Calculated properties

PBE+D3(BJ) run on 3R-MoSSe (R3m, No. 160), freestanding sheet, 4 layers (remark: doubtful) finished: vacuum work function = 5.75 eV
GGA-PBEsol run on marcasite-type OsSb₂, (100) surface, 11.9 Å film finished: vacuum work function = 4.58 eV
GGA-PBE run on Cu, (001) film, about 11 Å thick, with Co for the outermost Cu finished: vacuum work function = 4.82 eV
GGA-PBEsol run on RhNiAs (P4/nmm, No. 129), (100) surface, 5.3 Å film finished: vacuum work function = 4.95 eV